DFT results

1. Re on Hf's site in free-standing monolayer 1T-HfS2: HSE06 (remark: such sites, shapes and spins missed their lab check) Re Bader charge, charge state 0 1.42 e, total spin moment, charge state -1 2 Bohr magnetons, shortest Re–S bond length, charge state -1 2.46 angstrom, Re Bader charge, charge state -1 1.19 e, total spin moment, charge state -2 1 Bohr magnetons, shortest Re–S bond length, charge state -2 2.43 angstrom
2. 2H-MoS2 (P63/mmc), Re on Mo's site: r²SCAN+rVV10 Q_Bader(Re), q = +1 1.06 e, Q_Bader(Re), q = 0 1.04 e, Q_Bader(Re), q = -1 0.99 e
3. zinc-blende InP (F-43m), Re on In's site: r²SCAN+rVV10 Q_Bader(Re), q = +2 0.73 e, Q_Bader(Re), q = +1 0.66 e, Q_Bader(Re), q = 0 0.58 e
4. ZnInGaO4 (R3m), Re on Ga's site: r²SCAN Q_Bader(Re), q = +4 2.98 e, Q_Bader(Re), q = +3 2.75 e, Q_Bader(Re), q = +2 2.48 e, Q_Bader(Re), q = +1 2.16 e, Q_Bader(Re), q = 0 1.77 e
5. ZrO2 (Pca21), Re on Zr's site: r²SCAN Q_Bader(Re), q = +3 3.07 e, Q_Bader(Re), q = +2 2.84 e, Q_Bader(Re), q = +1 2.59 e, Q_Bader(Re), q = 0 2.28 e, Q_Bader(Re), q = -1 1.88 e, Q_Bader(Re), q = -2 1.46 e